Al3 Co1 Pd2 (P4/mmm), (1 1 0) face, d_slab = 8.2 Å; PBEsol; mean distance to the nearest neighbour 2.495 Å; distance between the film's outermost nuclei 6.297 Å; shortest distance between two atoms 2.358 Å
Au3 Hf2 Pd1 (P4mm), (1 1 0) face, d_slab = 4.9 Å; r²SCAN+rVV10+SOC; work function 4.65 eV
Al4 N1 P3 (R3m), arsenic replacing phosphorus (site 3 of 3), on 1 of 12 sublattice sites; PET-OMat-S (machine-learned potential); substitution energy 0.51 eV
Mg1 S5 Se1 Zn5 (Cm), neutral zinc vacancy (site 1 of 5), 36-site supercell; LDA (remark: doubtful: the moment doesn't fit the electron count, so bands are partly filled on this k-mesh); net spin moment of the cell 0.840 μB; largest spin moment on one atom 0.177 μB
V2Mo2Ge3Si5 (Amm2), Mn substituting for V (next to 3 Ge and 7 Si), 1 in 6; r2SCAN; density of states within about 0.4 eV of the Fermi level 0.316 states/eV per atom
Ba1 Co1 Si1 (P4/nmm), (1 0 0) face, d_slab = 3.9 Å; r²SCAN+rVV10; work function 3.52 eV
Ru2Co3, (001) film, about 13 Å thick ({110} on the underlying cubic axes), with Cu for the outermost Ru; HSE06 (remark: doubtful); work function 4.15 eV
TiAl2 (C2/m), Pb substituting for Ti, 1 in 18; HSE06; substitution energy 3.91 eV
Ca2 Ir4 Mn1 P3 (P-4m2); PET-OMat-S (machine-learned potential) (remark: not the ground state); energy of formation -0.74 eV per atom
Br6 Sn1 Zr1 (R-3), (11-20) face, d_slab = 6.8 Å; HISS; ionization potential 7.63 eV
Co2 Ni5 Pt2 (C2/m); HISS; density of states within about 0.2 eV of the Fermi level 0.230 states/eV per atom; spin polarisation near the Fermi level -20.62 %; largest spin moment on one atom 2.366 μB
Be1 Te2 Zn1 (Cm), neutral tellurium vacancy (site 1 of 4), 32-atom simulation cell, with respect to the elemental phases; r2SCAN; defect formation energy 3.48 eV